{"compound": "4H-silicon carbide", "system": "S_C-O_C, 4H polytype, charge +1, spin 1/2, on the hexagonal site of C and the hexagonal site of C, about C1 symmetry, nucleus: Si with 3 C at 1.83 to 1.85 Å and 1 S at 2.18 Å, 3.05 Å from the atom with the most spin", "method": "HSE", "remark": "probably depends on the cell's size; sensitive to the k-mesh", "net spin on the atom (in its Voronoi cell) [electrons]": 0.062, "net s spin on the atom (in its PAW sphere) [electrons]": 0.001, "net p spin on the atom (in its PAW sphere) [electrons]": 0.015, "net d spin on the atom (in its PAW sphere) [electrons]": 0.007}
{"compound": "m-hafnium oxide", "system": "Ag_Hf, charge +2, spin 1/2, about C1 symmetry, nucleus: Hf with 7 O at 2.01 to 2.28 Å, 2.2 Å from the atom with the most spin, mean of 2 alike", "method": "DD-PBE0 on HSE06 geometries", "net spin on the atom (in its Voronoi cell) [electrons]": -0.010}